[DD-RSH-CAM] magnesium zinc selenide MgZnSe2 (space group P-4m2), Nb on the Mg site (NbMg), an ordered alloy: emission linewidth at 300 K for electron capture by the +2 charge state = 0.37 eV
[HISS] complex of one oxygen vacancy and 2 hydrogen atoms near the interface of amorphous SiO2 with the β-Ga2O3(-201) substrate, 1.0 Å into the β-Ga2O3 from interface 1 (remark: one site in one model; the passivant doesn't stay bonded at the defect; includes a wider rearrangement of the stack; not checked against measurements): passivation reaction energy (negative if exothermic) exchanging atoms with H2 molecules (Fermi level at mid-gap of β-Ga2O3) = -1.22 eV
[ωB97M-V//ωB97X-D3(BJ)] bimolecular oxidative-addition reaction between Pt(CH3)2(g) and H2S(g) producing PtH(CH3)2(SH)(g) (remark: this method missed its lab check on transition metals' reaction enthalpies; a species has a lower, rearranged form; the path may end in a higher isomer of the product): enthalpy of reaction at 298 K = -61.6 kJ mol⁻¹, reaction free energy ΔG at 100 °C and 1 bar = -8.0 kJ mol⁻¹, reaction free energy ΔG at 200 °C and 1 bar = 6.5 kJ mol⁻¹, reaction free energy ΔG at 300 °C and 1 bar = 20.9 kJ mol⁻¹, reaction free energy ΔG at 400 °C and 1 bar = 35.0 kJ mol⁻¹
[r2SCAN meta-GGA] amorphous oxide with a metal composition of In:Ga:Zn = 1:3:6, O atom (bonded to 1 In, 1 Ga and 1 Zn; 2.96 Å from the defect) at an O vacancy (charge +2; the missing O was bonded to 1 Ga and 3 Zn; nearest metals Zn at 2.0 Å, Zn at 2.5 Å, Zn at 2.8 Å, Zn at 2.8 Å and Ga at 3.0 Å) (remark: such values missed their lab check; a learned potential made the glass; includes a lasting rearrangement of the glass): ¹⁷O quadrupole coupling constant (C_Q) = 4.33 MHz, asymmetry parameter of the nuclear quadrupole interaction = 0.65
[HSE06 hybrid DFT] zinc-blende InP (space group F-43m), La migration by the interstitial mechanism, path: the lowest for long-range travel, charge +3 (remark: a rival form or path lies close; the same calculation in r2SCAN missed its lab check): minimum eigenvalue of ΔPij = Pij(saddle) − ⟨Pij(ground state)⟩, averaged over orientations, P being the elastic dipole tensor (positive for expansion) = -4.7 eV, intermediate principal component of the activation elastic dipole, saddle point minus orientation-averaged ground state (positive if it expands the crystal) = -2.4 eV, largest eigenvalue of ΔPij = Pij(saddle) − ⟨Pij(ground state)⟩ averaged over orientations (positive for lattice expansion) = -0.3 eV
[r2SCAN molecular dynamics] Si0.5Ge0.5 (100) (2×1) dimer-reconstructed surface, one H per dimer atom, with 19.6 extra O/nm², recoil ejection of SiO from the surface, kick along the outward normal to the group SiO as a whole with ligands that it shared with its neighbours, which has 2 Si-O, 1 Si-Ge and 1 O-Si bonds to the surface and whose Si lies 4.75 Å below the highest atom, 1.22 nm² cell at 0 K, one trajectory after a recoil of 16.37 eV (remark: may be off, as the trajectory didn't conserve energy well): magnetization integrated over the atomic spheres of the SiO at 6.51 fs = 0.00 μB, magnetization integrated over the atomic spheres of the SiO at 13.8 fs = 0.00 μB, magnetization integrated over the atomic spheres of the SiO at 22.59 fs = 0.00 μB, magnetization integrated over the atomic spheres of the SiO at 36.09 fs = 0.00 μB, magnetization integrated over the atomic spheres of the SiO at 54.09 fs = 0.00 μB, magnetization integrated over the atomic spheres of the SiO at 87.09 fs = 0.00 μB
[r2SCAN+rVV10] single Re adatom on the Cu(100) surface (remark: functionals disagree on its spin): d_min(adatom–Cu) at the lowest-energy adsorption site = 2.48 Å, adatom height at the lowest-energy site, relative to the outermost atom of the clean surface = 1.73 Å, QTAIM (Bader) charge at the minimum-energy site = 0.06 e, absolute Hirshfeld spin moment of the adatom at its most stable site = 3.64 μB
[r2SCAN ΔSCF] amorphous oxide with a metal composition of In:Ga:Zn = 3:1:2, Zn atom (with a share of the trapped electrons; neighbours O at 1.92, 2.08 and 2.21 Å; nearest metal Ga at 2.47 Å; 2.64 Å from the defect) at interstitial H (charge -1; as a hydroxyl; nearest metals Ga at 2.3 Å, Zn at 2.6 Å, In at 2.7 Å, Ga at 2.8 Å and In at 2.8 Å) (remark: not checked against measurements; a learned potential made the glass; it may ionize in a larger cell; metals trap two of the electrons, and in HSE06 such forms are almost never as stable as charge +1; without the cell's charged background, about 0.2 eV higher per unit of positive charge): Zn 2p core-level shift (CLS) from the mean Zn binding energy in the pristine film = -0.17 eV
[HSE06 ΔSCF on r2SCAN+rVV10 geometries] fluorinated bixbyite Y2O3(111) at a bridging F coverage of 3.1 nm⁻², surface Y atom (bonded to 5 O, and to O of the adsorbate; 1.4 Å below the adsorbate-free surface's top heavy atom; one of 3 alike) beside reacted acetic acid (split into C2H3O2 (on Y) and H (on O)), coverage 0.52 per nm² (remark: its lab check passed, but had no case like this; its calibration, in a metal, may not carry over; other products may be lower; less sure for a transition metal in a compound): Y 3d5/2 core ionization energy (relative to the vacuum level of the surface with no adsorbate, calibrated using one experimental peak) = 161.54 eV
[ωB97M-V without VV10//ωB97X-D3(BJ)] gaseous Pt(vtms)(CO)2, name: dicarbonyl(vinyltrimethylsilane)platinum (remark: not checked against measurements): average static electronic dipole polarizability = 22.4 Å3
[rev-vdW-DF2] cluster of 6 palladium atoms on an octahedrally coordinated (1T) HfS2 monolayer, lowest form found, unreacted with the surface (remark: the same calculation in r2SCAN+rVV10 missed its lab check; a larger cell may hold a lower, longer shape; rests on an intact structure that is metastable against reacting with the surface): energy cost of dividing into two surface-bound clusters with 4 and 2 atoms = 0.00 eV
[rev-vdW-DF2] dissociation of adsorbed CF2 into adsorbed CF and F on Ir(100) (remark: this method missed its lab check): Ea from the adsorbed reactant = 0.44 eV
[HSE06 on r2SCAN geometries] amorphous Ga-Zn oxide (Ga:Zn = 2:1), O atom (bonded to 3 Ga; 3.98 Å from the defect) at interstitial H (charge -1; as H on metal; nearest metals Zn at 1.6 Å, Zn at 1.7 Å, Zn at 2.8 Å, Ga at 3.0 Å and Zn at 3.1 Å) (remark: such values missed their lab check; a learned potential made the glass; usually not the lowest form at this charge): ¹⁷O quadrupole coupling constant (C_Q) = 4.89 MHz
[rev-vdW-DF2] β-Si3N4(0001) surface terminated with 6.0 NH2 and 6.0 NH per nm², band of the C-N stretch of N bonded to C and Mo (mixed with the Mo-N stretch of N bonded to C and Mo; the higher in wavenumber of 2 such; one mode per cell) at the reacting site after the step N-H* + Mo(NtBu)2(NMe2)2 → N-Mo(NtBu)2(NMe2)* + HNMe2, 1.5 nm² cell (remark: such values missed their lab check in r2SCAN+rVV10; the product may have lower forms): harmonic frequency ω = 1246 1/cm
[HSE06-D3(BJ) on r2SCAN+rVV10 geometries] bilayer of α-In2Se3-type Al2Se3 (fourfold side down) sliding from AbBcA BcCaB to AbBcA CaAbC stacking, sites lettered from the bottom, anions in capitals (remark: not checked against measurements): change in the electrostatic potential step (top vacuum minus bottom vacuum) = -26.1 mV, switchable 2D polarisation (half the magnitude of the change in vertical dipole per unit area) = 0.116 pC/m
[r2SCAN molecular dynamics] hydroxylated wurtzite ZnO(0001), with 5.6 bridging OH per nm², recoil ejection of OH from the surface, kick along the outward normal to the group OH as a whole, which has 3 O-Zn bonds to the surface and whose O lies 0.96 Å below the highest atom, 1.08 nm² cell at 0 K, one trajectory after a recoil of 4.499 eV: maximum atomic displacement in the slab as the OH clears the surface = 0.31 Å
[harmonic transition-state theory on RPBE//rev-vdW-DF2] the reaction Ni(EtCp)* → Ni(cyclo[C(CHCH3)CHCHCHCH])* + H* on Ni(111) (remark: an adsorbate's ring lies on the surface, and has nearly left its metal): log10 of the backward rate constant in site⁻¹ s⁻¹ at 300 °C and unit coverages = 11.4
[ωB97M-V/SMD//B3LYP-D4] breaking of the Si-O bond in a cluster model of SiO2, Si(OH)2F-OSiH3, on reaction with HF2⁻ in the aqueous phase, 4 further explicit waters, etchant at 1 mol/L, associative path (remark: this method missed its lab check): ΔE_elec of the product complex vs. separated reactants = -81.4 kJ mol⁻¹
[r2SCAN with semicore states] amorphous oxide with a metal composition of In:Ga:Zn = 1:4:1, O atom (bonded to 3 Ga at 1.83 to 1.90 Å), defect-free, quenched sample 5 (remark: such values missed their lab check; a learned potential made the glass): ¹⁷O quadrupole coupling constant (C_Q) = 5.64 MHz
[r2SCAN meta-GGA] Pt on Cu's site in amorphous Cu50Zr50, mean over sites (remark: not checked against measurements; a learned potential made the glass): E_f of the substitutional defect relative to bulk Pt and bulk Cu = -1.93 eV
[r2SCAN-D4/SMD//B3LYP-D4 with no outer waters] aqueous conversion of [Zn(C7H3NO4)(H2O)4] (octahedral, singlet, ligand bound by 1 carboxyl O and 1 ring N) to [Zn(C7H3NO4)(H2O)3] (trigonal bipyramidal, singlet, ligand bound by 1 carboxyl O and 1 ring N), balanced by liquid water; ligand, in any protonation state: dipicolinate (remark: not checked against measurements): standard-state Gibbs free energy change (25 °C) = 1.2 kJ mol⁻¹
[r2SCAN+rVV10] W(NtBu)2(NMe2)2 adsorbed on bare β-Ga2O3(010), coverage 0.49 per nm², intact (remark: the surface is metastable, as it has a lower form): length of the shortest adsorbate-to-surface W-O bond = 2.13 Å, length of the shortest adsorbate-to-surface N-Ga bond = 1.97 Å, largest Δd(W-N) on adsorption = 0.247 Å, largest Δd(C-N) on adsorption = 0.057 Å, largest Δd(C-H) on adsorption = -0.011 Å
[rev-vdW-DF2//r2SCAN+rVV10] α-cristobalite SiO2(101) with 4.9 single silanols per nm², reaction O-WCl4* + N2H4 → O-WCl3(NHNH2)* + HCl (co-reactant's ligand exchange; following O-H* + WCl5 → O-WCl4* + HCl; the grafted W is bonded to one O and one OH of the surface), 1.63 nm² cell (remark: not checked against measurements): binding energy before reaction (negative if bound) = -1.68 eV, reaction energy from separated reactants to separated products, best site found = -0.44 eV
[r2SCAN meta-GGA] alpha-quartz GeO2 (space group P3121), vacancy of O next to interstitial H, charge -1, C2 symmetry, local vibrational mode: the highest of 4, mainly a stretch of O-H (remark: the structure may be metastable in r2SCAN): deuterium isotopic shift Δν in the harmonic approximation (D substituted for the defect H) = -1004.3 1/cm, ν(H)/ν(D) (harmonic, H → D at the defect) = 1.375, Δω_harm (¹⁶O → ¹⁸O at an O site 0.97 Å from the defect H) = -11.6 1/cm